DFT results

When an O vacancy (charge +2) in amorphous In-Ga-Zn oxide (In:Ga:Zn = 4:1:1) is calculated with r2SCAN meta-GGA (remark: not checked against measurements; a learned potential made the glass; with the core hole its sign may differ; some sites include a lasting rearrangement of the glass), the 1σ of the initial-state O 1s ΔBE across 31 sites (mean over O within 4 Å of the defect, vs. the same atoms without the defect) is 0.13 eV.
When random substitution of aluminum by niobium in NiAl (No. 221) (11.8 per 100 lattice sites, i.e. 24% of the Al sublattice, ferromagnetic initialization, static lattice, directionally averaged) is calculated with r2SCAN + Kubo-Greenwood on PBEsol geometries (remark: this functional tends to overestimate metals' moments), the spin-up residual resistivity (spin parallel to the initial moments) is 230 uOhm cm and the spin-down residual resistivity (spin antiparallel to the initial moments) is 220 uOhm cm.
When a surface Co atom (bonded to 7 Si, and to Hf of the adsorbate; 0.6 Å below the adsorbate-free surface's top heavy atom; one of 3 alike) beside reacted HfI4 (split into HfI3 (on Co and Si) and I (on Co and Si)) on clean Si-Co-Si trilayer-terminated CoSi2(111) (surface coverage 0.91 nm⁻²) is calculated with PBEsol ΔSCF on r2SCAN+rVV10 geometries (remark: its lab check passed, but had no case like this; other products may be lower), the Co 2p3/2 binding energy shift relative to the substrate peak is -0.10 eV.
We ran PBEsol ΔSCF on r2SCAN+rVV10 geometries on an Al atom (bonded to C and 2 Cl, and to O of the surface) of intact adsorbed AlMeCl2 on dimerized Si(100) (2×1) fully covered by OH/H pairs, one per dimer, with the OH groups in line along one side of the row (surface coverage 0.85 nm⁻²) (remark: not checked against measurements; the surface is metastable, as it has a lower form) and found that its core-level Al 2p3/2 binding-energy shift (relative to Al bonded to C and 2 Cl in gaseous AlMeCl2) is -2.72 eV.